DFT results

alpha-Ga₄GeO₈, point defect Hg_Ga (6-fold site), 1 out of 8 by r²SCAN => net spin magnetization integrated over the cell 1 μ_B, largest local magnetic moment (spin contribution) 0.265 μ_B
BaRhBiO₆ (P312), neutral point defect Biᵢ, 27-atom simulation cell by r²SCAN+rVV10 => net spin magnetization integrated over the cell 1 μ_B, largest local magnetic moment (spin contribution) 0.202 μ_B